First-principles data

C₈H₁₃N₂O₅P (space group Pc) was studied in r2SCAN+rVV10, where its number of electrons in occupied 2p states per O atom equals 4.8, its occupied O 2p band center relative to the valence band maximum equals -3.20 eV, its number of electrons in occupied 2p states per N atom equals 3.2 and its occupied N 2p band center relative to the valence band maximum equals -6.44 eV.

Within r²SCAN, CoGa (space group P2₁) is found to have a number of electrons in occupied 3d states per Co atom of 7.9, a mean energy of the filled cobalt 3d states measured from the Fermi level of -1.92 eV, a number of electrons in occupied 4s states per Ga atom of 1.1, a mean energy of the filled gallium 4s states measured from the Fermi level of -6.99 eV, a number of electrons in occupied 4p states per Ga atom of 2.3 and a mean energy of the filled gallium 4p states measured from the Fermi level of -4.13 eV.

Pd₈Sn₂Sb (space group C2/m) was studied in r²SCAN, where its number of electrons in occupied 5s states per Sb atom equals 1.5, its mean energy of the filled antimony 5s states measured from the Fermi level equals -10.33 eV, its number of electrons in occupied 5p states per Sb atom equals 3.2 and its mean energy of the filled antimony 5p states measured from the Fermi level equals -4.47 eV.

Hf₂ZrAl (space group P4/mmm) was studied in r²SCAN, where its number of electrons in occupied 5d states per Hf atom equals 3.1, its mean energy of the filled hafnium 5d states measured from the Fermi level equals -1.67 eV, its number of electrons in occupied 4d states per Zr atom equals 3.2, its mean energy of the filled zirconium 4d states measured from the Fermi level equals -1.66 eV, its number of electrons in occupied 3p states per Al atom equals 2.4 and its mean energy of the filled aluminum 3p states measured from the Fermi level equals -2.51 eV.